Computed values

Within DFT (r2SCAN), a (010) thin film of Al2Cu (about 8 Å thick ({110} on the underlying cubic axes), with Ru for the outermost Cu) is found to have a vacuum work function of 4.36 eV. A (110) thin film of NbPdZn2 (about 8 Å thick (on the ordered crystal's own axes), with Ta for the outermost Nb) was studied in DFT (r2SCAN), where its vacuum work function equals 4.44 eV. The (010) surface of Zr5In [Cmmm, orthorhombic] (6.8 Å film) was studied in r2SCAN+D3(BJ) (remark: doubtful: it includes the strain energy of another functional's geometry), where its γ_surf equals 2.08 J m⁻². Within DFT (r2SCAN), Br at the S position (BrS) (next to 1 Cd and 3 Hg) in MgCdHg6S8 [P-42m, tetragonal] (1 in 16) is found to have a ΔE_sub of 0.03 eV. Ta at the Nb position (TaNb) in Nb3Cr3C [Fd-3m, cubic] (1 in 12) was studied in hybrid DFT (HSE06) (remark: doubtful: the average over energy may be far from the value at the Fermi level itself, and can even change the other way), where its electronic density of states near the Fermi level (within about 0.4 eV) equals 0.334 states/eV per atom. Within optB88-vdW, Hf2SnSe6 [C2/m, monoclinic] is found to have a formation energy per atom of -1.03 eV/atom. As at the Se position (AsSe) (site 1 of 4) in 6R-tantalum(IV) selenide (1 in 16) was studied in SCAN+rVV10, where its ΔE_sub equals 1.07 eV. The (11-20) surface of KIrF6 [R-3m] (15.2 Å film) was studied in DFT (LDA) (remark: doubtful: it includes the strain energy of another functional's geometry), where its γ_surf equals 0.20 J m⁻². Cs2MnBr6 [Fm-3m, cubic] was studied in HISS, where its calculated energy band gap equals 1.45 eV. The (11-20) surface of CuPt-ordered In2PAs (8.5 Å film) was studied in DFT (r2SCAN), where its ionisation energy equals 5.30 eV. The (11-20) surface of Cs5AuAs2 [R-3m, rhombohedral] (6.1 Å film) was studied in DFT (PBEsol) (remark: doubtful: the gap is so narrow that the bands may be crossed or inverted), where its calculated energy band gap equals 0.13 eV. PdGa4Al [I4/mcm, tetragonal] was studied in rVV10, where its formation energy per atom equals -0.23 eV/atom. InGa4Bi [F-43m, cubic] was studied in hybrid DFT (HSE06), where its electronic density of states near the Fermi level (within about 0.4 eV) equals 0.424 states/eV per atom. Within hybrid DFT (HSE06), the (110) surface of In2V2O7 [C2/m, monoclinic] (10.3 Å film) is found to have an electron affinity (EA) of 4.84 eV. The (101) surface of Ta2Ge [I4/mcm, tetragonal] (4.0 Å film) was studied in r2SCAN+D3(BJ), where its electronic density of states near the Fermi level (within about 0.2 eV) equals 0.718 states/eV per atom. The (11-20) surface of Ba3Sr [P-6m2, hexagonal] (8.6 Å film) was studied in DFT (PBEsol), where its γ_surf equals 0.38 J m⁻². Within r2SCAN+rVV10, the (100) surface of AISe [Pna21, orthorhombic] (7.3 Å film) is found to have a γ_surf of 0.40 J m⁻². Within DFT (PBEsol), Na at the Ba position (NaBa) (20-fold site) in orthorhombic dibarium silicate [Pnma, orthorhombic] (1 in 8) is found to have a total spin magnetic moment of the cell of 0.963 Bohr magnetons and a maximum spin magnetic moment on a single atom of 0.158 Bohr magnetons. Within r2SCAN+SOC, Hf substituting for Sr (site 1 of 2) in BaSr2Cu [R3m] (1 in 14) (remark: doubtful: it includes the strain energy of another functional's geometry) is found to have a ΔE_sub of 1.62 eV. Sc6CuSe2 [P-62m] was studied in DFT (PBEsol), where its elastic stiffness constant C33 equals 126.2 GPa, its elastic stiffness constant C44 equals 62.71 GPa, its highest phonon frequency at q = 0 for the cell used in the calculation equals 251.8 1/cm, its Voigt-Reuss-Hill Poisson ratio ν_VRH equals 0.255, its isotropic aggregate VP equals 5.580 km/s and its transverse sound velocity vt of the polycrystalline aggregate equals 3.199 km/s. Pd4Cu5 [I4/mmm, tetragonal] was studied in WC, where its electronic density of states near the Fermi level (within about 0.2 eV) equals 0.522 states/eV per atom. Within vdW-DF-C09, a neutral Cs vacancy in CsLaSTe [R3m] (28-atom cell, from the pure elements) (remark: doubtful: it includes the strain energy of another functional's geometry) is found to have an E_f of 3.48 eV. A neutral N interstitial in KBaTa2O6 [Fm-3m] (30-atom cell) was studied in r2SCAN+SOC, where its electronic density of states near the Fermi level (within about 0.4 eV) equals 0.147 states/eV per atom. Within DFT (r2SCAN), a neutral Ta-on-Co antisite defect (TaCo) in a sheet of PdCo2Ta4Se12 (38-atom cell) (remark: doubtful: the moment doesn't fit the electron count, so bands are partly filled on this k-mesh) is found to have a total spin magnetic moment of the cell of 0.667 Bohr magnetons and a maximum spin magnetic moment on a single atom of 0.236 Bohr magnetons.